{"compound": "Nb3Hf3B4", "space_group": "Amm2", "method": "SCAN", "remark": "doubtful: it includes the strain energy of another functional's geometry", "energy of mixing from Nb3B2 and Hf3B2 in the P4/mbm structure [meV/atom]": -20.02}